Computed values

ISe2 (space group C2/m, no. 12) by rev-vdW-DF2 => theoretical density 5.023 g cm⁻³, average nearest-neighbour interatomic distance 2.652 angstrom, cell parameter a 14.05 angstrom, unit cell dimension b 3.823 angstrom, c lattice constant 7.684 angstrom, interaxial angle β in the conventional cell 114.2 °
Co2Fe9Mn3Ni (space group Cm, no. 8) by HSE06 => calculated band-gap energy 0.00 eV
CaCdMo2O8 (space group I-4, no. 82) by PBEsol => shear modulus (VRH average) 29.43 GPa, VRH Young's modulus 79.76 GPa, elastic stiffness constant C11 147.5 GPa, elastic stiffness constant C12 73.89 GPa, elastic stiffness constant C13 63.29 GPa
C3Ga2Hf5 (space group R-3m, no. 166) by PBEsol => V/N 15.2 A^3/atom
CrCs2H6Li (space group P-3m1, no. 164), alternating spin-up and spin-down (10-11) planes by HSE06 => largest on-site spin moment 2.123 μB
CaMgO6Zr2 (space group Pmn21, no. 31) by r²SCAN => average electron effective mass 1.18 m0
1T-vanadium ditelluride, -1.5% biaxial strain parallel to (0001) by r2SCAN+rVV10 (remark: doubtful) => elastic strain energy 2.082 meV per atom, average in-plane stress (σxx + σyy)/2 (tensile > 0) -0.691 GPa
Cd6S2SeTe3 (space group Cm, no. 8), (001) biaxial strain, ε∥ = +2%, ε⊥ = 0 by PBEsol (remark: doubtful: the gap is so narrow that the bands may be inverted) => average electron effective mass 0.05 m0
C4H12F4O2Se2Sn2 (space group P-1, no. 2) by r2SCAN+D3(BJ)-ATM (remark: doubtful) => average electron effective mass 1.61 m0
C3H20N4Se10 (space group Fmm2, no. 42) by HSE06+D3 => theoretical density 2.535 g cm⁻³, average nearest-neighbour interatomic distance 1.340 angstrom, cell parameter a 8.494 angstrom, unit cell dimension b 20.88 angstrom, c lattice constant 13.32 angstrom, average first-shell bond length around the Se site 1.716 angstrom
SrMg2P2O8 (space group R-3) by mBEEF (remark: doubtful: it includes the strain energy of another functional's geometry) => heat of formation -3.03 eV atom⁻¹
Co2Fe6NiPd (space group P4mm, no. 99) by PBEsol+SOC => net magnetic moment μ 2.05 μB/atom
PtRhScSn (space group I-4m2, no. 119), (110) biaxial strain, ε∥ = +4.5%, ε⊥ = 0 by vdW-DF-cx => density of states within about 0.2 eV of the Fermi energy 0.570 states/eV per atom, Fermi velocity averaged over the Fermi surface 2.523 10⁵ m/s
TiSnPtSe6 (space group P312), at 4 GPa by LAK (remark: doubtful: so small a gap may close between the k-points) => calculated band-gap energy 0.02 eV
Co2F6Pb (space group P-31m, no. 162) by r2SCAN+rVV10 => net magnetic moment μ 0.67 μB/atom
Co3V2Zr (space group P4/mmm, no. 123) by LDA => net magnetic moment μ 0.22 μB/atom